a mean-field microkinetic model on RPBE//rev-vdW-DF2 (worse than guessing on published processes) run on thermal (plasma-free) ALD of Mo on Mo(111), MoO2I2 + B2H6 chemistry, doses: 10 Pa for 2 s then 100 Pa for 10 s, with 5 s purges (remark: this model missed its lab check; a real surface may go on oxidising; saturation is unsure, as dense layers rebuild the surface; no growth of Mo, with solid B6O favoured; that may be false, as this functional puts deposition too far uphill) finished: net Mo growth per cycle (100 °C) = 0.00 atoms/nm², net Mo growth per cycle (200 °C) = 0.00 atoms/nm²
a mean-field microkinetic model on optB88-vdW//rev-vdW-DF2 (worse than guessing on published processes) run on thermal ALD of Mo2N by sequential MoBr4, then H2, then NH3 exposures on Mo/N-terminated β-phase Mo2N(001), doses: 10 Pa for 2 s then 100 Pa for 10 s then 100 Pa for 10 s, with 5 s purges (remark: this model missed its lab check; the model lacks some of a nitride's states, so a lack of growth may be false; growth from the precursor alone may be false; saturation is unsure, as dense layers rebuild the surface; unlimited, CVD-like growth from an endless supply of gas, off the film's composition) finished: net Mo growth per cycle (400 °C) = 0.99 atoms/nm², net N growth per cycle (400 °C) = 0.99 atoms/nm²
a mean-field microkinetic model on r2SCAN+rVV10//rev-vdW-DF2 (worse than guessing on published processes) run on thermal MoSi2 ALD cycle Mo(C6H6)2/purge/Si2H6/purge on Si-terminated hex-MoSi2(10-11), doses: 10 Pa for 2 s then 100 Pa for 10 s, with 5 s purges (remark: this model missed its lab check; the model has no sink for the precursor's carbon, so any that stays limits growth; no growth of MoSi2, with solid SiC favoured; that may be false, as this functional puts deposition too far uphill) finished: net Mo growth per cycle (400 °C) = 0.00 atoms/nm², net Si growth per cycle (400 °C) = 0.00 atoms/nm²